{"formula": "intermetallic TaVMo", "sg": "Imma", "xc": "r²SCAN+SOC", "ΔHf [eV per atom]": -0.2}
{"formula": "intermetallic Ru3Rh2Co7", "sg": "P3m1", "xc": "HSE06", "remark": "doubtful", "ΔHf [eV per atom]": 0.0}
{"formula": "Sr2Zn6Ga3", "sg": "P-62m", "xc": "BEEF-vdW", "remark": "doubtful: it includes the strain energy of another functional's geometry", "ΔHf [eV per atom]": -0.3}
{"formula": "Cd6S5Te", "sg": "C2", "xc": "PET-MAD-S 1.6 (machine-learned potential)", "ΔHf [eV per atom]": -0.8}
{"formula": "La2GdAl3F18", "sg": "Immm", "xc": "SevenNet-0 (machine-learned potential)", "ΔHf [eV per atom]": -3.8}
{"formula": "Ru5Pt", "sg": "P-6m2", "xc": "PBEsol", "ΔHf [eV per atom]": 0.0}
{"formula": "intermetallic RhGa4Al", "sg": "I4/mcm", "xc": "PET-OMat-S (machine-learned potential)", "ΔHf [eV per atom]": -0.4}
{"formula": "intermetallic V5WRu4", "sg": "P4/mmm", "xc": "PBEsol", "ΔHf [eV per atom]": -0.2}
{"formula": "ordered Hf0.75Ti0.25Bi", "sg": "Pmmn", "xc": "SCAN+rVV10", "remark": "doubtful: it includes the strain energy of another functional's geometry", "ΔHf [eV per atom]": -0.2}
{"formula": "intermetallic Hf8Al", "sg": "I4/mmm", "xc": "r2SCAN", "ΔHf [eV per atom]": -0.1}
{"formula": "intermetallic CrCo5Ga4", "sg": "P4/mmm", "xc": "PET-OMat-S (machine-learned potential)", "ΔHf [eV per atom]": -0.2}
{"formula": "Sc4AsS2", "sg": "Cmcm", "xc": "MACE-MPA-0 (machine-learned potential)", "ΔHf [eV per atom]": -1.5}
{"formula": "nickel silver gold carbide (Ni9AgAu2C3)", "sg": "P-3m1", "xc": "SevenNet-0 (machine-learned potential)", "ΔHf [eV per atom]": 0.1}
{"formula": "intermetallic Ba2Mg3Pt2", "sg": "C2/m", "xc": "r2SCAN", "ΔHf [eV per atom]": -0.6}
{"formula": "intermetallic Fe6CoNi3", "sg": "P4mm", "xc": "PBEsol", "ΔHf [eV per atom]": 0.0}
{"formula": "Nb2VMo", "sg": "F-43m", "xc": "PET-OMat-S (machine-learned potential)", "ΔHf [eV per atom]": 0.0}